DFT results

1. Bi2ScRhO6 (P21/c): DFT-r2SCAN ratio of bulk to shear moduli (K/G) 2.51, speed of longitudinal sound waves 5.58 km s⁻¹, S-wave velocity V_S 2.85 km s⁻¹, average elastic wave velocity v_m 3.19 km s⁻¹, θ_D 409 K, κ_L,min 1.2 W/(m·K)
2. Bi2PdSe4O12 (P21/c, No. 14): DFT-r2SCAN ratio of bulk to shear moduli (K/G) 1.93, speed of longitudinal sound waves 3.51 km s⁻¹, S-wave velocity V_S 1.94 km s⁻¹, average elastic wave velocity v_m 2.17 km s⁻¹, θ_D 257 K, κ_L,min 0.65 W/(m·K)
3. GaZn5Ag6 (Cmmm, No. 65): DFT-r2SCAN (remark: metallic, and in good metals electrons carry most of the heat) ratio of bulk to shear moduli (K/G) 4.34, speed of longitudinal sound waves 3.86 km s⁻¹, S-wave velocity V_S 1.62 km s⁻¹, average elastic wave velocity v_m 1.83 km s⁻¹, θ_D 218 K, κ_L,min 0.63 W/(m·K)
4. Al6Sc5Y (Immm, No. 71): DFT-r2SCAN (remark: metallic, and in good metals electrons carry most of the heat) ratio of bulk to shear moduli (K/G) 1.83, speed of longitudinal sound waves 6.39 km s⁻¹, S-wave velocity V_S 3.59 km s⁻¹, average elastic wave velocity v_m 4.00 km s⁻¹, θ_D 440 K, κ_L,min 1.0 W/(m·K)
5. C4H13NO6P2Zn (P-1, No. 2): r2SCAN+rVV10 ratio of bulk to shear moduli (K/G) 2.35, speed of longitudinal sound waves 4.30 km s⁻¹, S-wave velocity V_S 2.24 km s⁻¹, average elastic wave velocity v_m 2.50 km s⁻¹, θ_D 359 K, κ_L,min 1.1 W/(m·K)
6. Pd2Ni4Sc2B (P4/mmm, No. 123): DFT-r2SCAN (remark: metallic, and in good metals electrons carry most of the heat) ratio of bulk to shear moduli (K/G) 3.06, speed of longitudinal sound waves 5.58 km s⁻¹, S-wave velocity V_S 2.66 km s⁻¹, average elastic wave velocity v_m 2.99 km s⁻¹, θ_D 380 K, κ_L,min 1.1 W/(m·K)
7. Ba4FeOs2O12 (R-3m): DFT-r2SCAN (remark: metallic, and in good metals electrons carry most of the heat) ratio of bulk to shear moduli (K/G) 2.04, speed of longitudinal sound waves 5.05 km s⁻¹, S-wave velocity V_S 2.75 km s⁻¹, average elastic wave velocity v_m 3.07 km s⁻¹, θ_D 383 K, κ_L,min 1.0 W/(m·K)
8. Ba5Au2O8 (I4/mmm): DFT-r2SCAN ratio of bulk to shear moduli (K/G) 2.60, speed of longitudinal sound waves 4.21 km s⁻¹, S-wave velocity V_S 2.12 km s⁻¹, average elastic wave velocity v_m 2.38 km s⁻¹, θ_D 273 K, κ_L,min 0.70 W/(m·K)